At the N12 level, ordered MgHf<sub>0.5</sub>Ti<sub>0.5</sub>N<sub>2</sub> [P2/m, no. 10] shows a directionally averaged hole effective mass (harmonic mean) of 0.442 mₑ, a G<sub>Hill</sub> of 152.4 GPa, a Young's modulus (Voigt–Reuss–Hill average) of 367.0 GPa, a Poisson's ratio ν<sub>H</sub> in the Hill approximation of 0.204, a polycrystalline longitudinal sound velocity of 7.787 km/s and a polycrystalline shear wave velocity of 4.749 km/s.
At the vdW-DF-C09 level, NaAlPo2 [I4/mcm] (remark: doubtful) shows a directionally averaged hole effective mass (harmonic mean) of 0.372 mₑ.